Calculated properties

PBEsol run on hexagonal WSbCl [P-6m2], at 1 GPa finished: density of states within about 0.2 eV of the Fermi level = 0.718 states/eV per atom
PBE run on Ag3In3Sn2 [Pmm2], at 4 GPa finished: density of states within about 0.2 eV of the Fermi level = 0.355 states/eV per atom
PBE run on cubic AlAg [Pm-3m] finished: density of states within about 0.2 eV of the Fermi level = 0.443 states/eV per atom, mean Fermi velocity = 9.149 10⁵ m/s
revTPSS run on hexagonal SnTaTe4 [P-6m2] finished: density of states within about 0.2 eV of the Fermi level = 0.825 states/eV per atom
LDA run on TaPtNi2Si4 [Pm] finished: density of states within about 0.2 eV of the Fermi level = 0.299 states/eV per atom
PBE run on B2 PdCu [Pm-3m] (remark: doubtful) finished: density of states within about 0.2 eV of the Fermi level = 0.684 states/eV per atom
r2SCAN run on Mn6GaSn [P-6m2] finished: density of states within about 0.2 eV of the Fermi level = 0.824 states/eV per atom, spin polarisation near the Fermi level = -18.45 %, largest spin moment on one atom = 2.477 μB
PBE run on Mo3ReS8, two-dimensional (2D) nanosheet, +2% biaxial strain in its plane finished: density of states within about 0.2 eV of the Fermi level = 0.286 states/eV per atom
r2SCAN run on rhombohedral In2SbAl2As5 [R3m], on the lattice of In2GaAl2As5 finished: density of states within about 0.2 eV of the Fermi level = 0.217 states/eV per atom
MS2 run on monoclinic InGa3N2As2 [Pm] finished: density of states within about 0.2 eV of the Fermi level = 0.111 states/eV per atom
optB88-vdW run on LiScZn4Ge4 [P4mm] finished: density of states within about 0.2 eV of the Fermi level = 0.339 states/eV per atom
WC run on TiNbMoSi6 [P2], +2.25% biaxial strain in the (001) plane finished: density of states within about 0.2 eV of the Fermi level = 0.337 states/eV per atom
PBE run on BaLu2Zr [P-6m2] finished: density of states within about 0.2 eV of the Fermi level = 1.183 states/eV per atom, mean Fermi velocity = 2.580 10⁵ m/s
PBEsol run on tetragonal bismuth oxytelluride [I4/mmm] finished: density of states within about 0.2 eV of the Fermi level = 0.053 states/eV per atom
r²SCAN+rVV10 run on K2BiPb3 [R-3m] (remark: doubtful) finished: density of states within about 0.2 eV of the Fermi level = 0.462 states/eV per atom
r2SCAN run on rhombohedral Ta5CN4 [R-3m], at 3 GPa finished: density of states within about 0.2 eV of the Fermi level = 0.337 states/eV per atom
PBE run on trigonal SrMn2As2 [P-3m1], +0.8% biaxial strain in the (0001) plane (remark: doubtful) finished: density of states within about 0.2 eV of the Fermi level = 0.205 states/eV per atom
PBEsol run on trigonal CaCdSnH2 [P3m1], on the lattice of SrCdSnH2 finished: density of states within about 0.2 eV of the Fermi level = 0.048 states/eV per atom
PBE run on trigonal barium silicide [P-3m1] finished: density of states within about 0.2 eV of the Fermi level = 0.330 states/eV per atom, mean Fermi velocity = 5.466 10⁵ m/s
AM05 run on cubic Pt3Cd [Pm-3m] finished: density of states within about 0.2 eV of the Fermi level = 1.009 states/eV per atom
PW91 run on TaMoS4 [P-6m2] finished: density of states within about 0.2 eV of the Fermi level = 0.386 states/eV per atom
PW91 run on Co2NiSn [F-43m] finished: density of states within about 0.2 eV of the Fermi level = 1.537 states/eV per atom, mean Fermi velocity = 1.764 10⁵ m/s, spin polarisation near the Fermi level = -69.09 %, largest spin moment on one atom = 1.455 μB
PBE run on cubic BaCuGaH6 [F-43m], on the lattice of BaCuAlH6 finished: density of states within about 0.2 eV of the Fermi level = 0.125 states/eV per atom
PBE+D3(BJ) run on orthorhombic GaAlNAs [Pmm2], -1% uniaxial strain along [001] finished: density of states within about 0.2 eV of the Fermi level = 0.136 states/eV per atom, energy relative to the unstrained cell = 0.026 meV/atom, uniaxial stress, positive in tension = -0.719 GPa
LAK run on CoFe [Cmmm] finished: density of states within about 0.2 eV of the Fermi level = 0.436 states/eV per atom, mean Fermi velocity = 5.964 10⁵ m/s, spin polarisation near the Fermi level = -48.27 %, largest spin moment on one atom = 2.849 μB; vs observed: Fe0.5Co0.5 (B2, Pm-3m): ordered moment = 3 μB (for Fe, ordered alloy, approximate value, polarised neutron diffraction)
LAK run on rhombohedral Mo4Co3 [R3], at 10 GPa finished: density of states within about 0.2 eV of the Fermi level = 0.686 states/eV per atom, spin polarisation near the Fermi level = -33.99 %, largest spin moment on one atom = 1.602 μB
PBE run on rhombohedral Sn2CGe [R3m] finished: density of states within about 0.2 eV of the Fermi level = 0.118 states/eV per atom
optB86b-vdW run on monoclinic V2W3C2N3 [Pm], on the lattice of Nb2W3C2N3 finished: density of states within about 0.2 eV of the Fermi level = 0.222 states/eV per atom
GFN1-xTB (tight binding) run on SnGe7 [Amm2] finished: density of states within about 0.2 eV of the Fermi level = 0.032 states/eV per atom
r2SCAN run on ScTiO3 [Pm-3m], at 4 GPa finished: density of states within about 0.2 eV of the Fermi level = 0.520 states/eV per atom
SCAN run on tetragonal RuCoNi [I4mm] finished: density of states within about 0.2 eV of the Fermi level = 0.972 states/eV per atom, mean Fermi velocity = 3.762 10⁵ m/s, spin polarisation near the Fermi level = -3.62 %, largest spin moment on one atom = 1.846 μB
LDA run on CdI2-type platinum(IV) selenide, -1.5% biaxial strain in the (0001) plane finished: density of states within about 0.2 eV of the Fermi level = 0.259 states/eV per atom